First-principles data

[HSE06-D3(BJ)//r2SCAN+rVV10] hydroxylated (101) surface of α-cristobalite SiO2, 4.9 OH nm⁻², all single silanols, reaction O-AlCl2* + NH3 → O-AlCl(NH2)* + HCl (co-reactant's ligand exchange; following O-H* + AlCl3 → O-AlCl2* + HCl; the grafted Al is bonded to one O and one OH of the surface), 1.63 nm² cell (remark: r2SCAN+rVV10 missed its lab check on barriers; a higher saddle may lie on the way; no saddle was found): activation barrier (from the adsorbed state) = 1.67 eV